Calculated properties

Al2Mn6NbTi3 (space group #156)
functional: r2SCAN meta-GGA
magnetic moment: 0.02 μB/atom